Q: What does DFT-r2SCAN give for orthorhombic PrMgPdZn₃ [Amm2]?
A: The atomic volume is 18.6 A^3/atom.

Q: What does DFT-r2SCAN give for tetragonal YbCu₂Si₂ [I4/mmm]?
A: The lowest principal value of ρe-ph at 300 K from the r2SCAN functional is 7.30 uOhm cm, the ratio of the largest to the smallest principal resistivity calculated with r2SCAN is 1.24, the phonon-limited resistivity at 77 K from the Ziman formula (r2SCAN) is 1.16 uOhm cm, the r2SCAN relative temperature coefficient of the electron-phonon resistivity, d(ln ρ)/dT, at 300 K is 0.385 % per K, the r2SCAN Drude scattering time τ at 300 K is 26.1 fs and the unscreened plasma frequency ωp from the r²SCAN functional is 4.73 eV.

Task: estimate the DFT-r2SCAN result for orthorhombic CaIrGe₂ [Immm].
Answer: theoretical density 8.11 g/cm3, energy relative to competing phases 23 meV per atom, energy of cohesion 4.89 eV atom⁻¹ and DOS at EF 0.52 per eV per atom

Task: estimate the DFT-r2SCAN result for orthorhombic ReAlSi [Imm2].
Answer: atomic volume 13.4 A^3/atom

Q: What does r2SCAN+rVV10 give for CsSn2Br5 [Ima2]?
A: The theoretical density is 4.71 g/cm3 and the energy of cohesion is 3.07 eV atom⁻¹.

Q: What does r2SCAN+rVV10, averaged at 300 K give for tetragonal CrSCl [I4₁md]?
A: The average hole effective mass is 4.09 m_e.

Q: What does DFT-r2SCAN give for orthorhombic Ca₇Tl₃N₂ [Cmmm]?
A: The theoretical density is 5.21 g/cm3, the energy relative to competing phases is 7 meV per atom, the energy of cohesion is 3.29 eV atom⁻¹ and the DOS at EF is 0.42 per eV per atom.

Q: What does DFT-r2SCAN give for rhombohedral Zr₄C₃H [R3̄m]?
A: The theoretical density is 6.42 g/cm3, the energy relative to competing phases is 76 meV per atom, the energy of cohesion is 6.87 eV atom⁻¹ and the DOS at EF is 0.39 per eV per atom.